DFT (r2SCAN) run on AlN (space group P6₃mc, no. 186), WZ, [101̄0] tension, other σ_ij = 0 (remark: this method missed its lab check; the crystal gives way abruptly) finished: ideal tensile strength (first peak of the true stress) = 43.2 GPa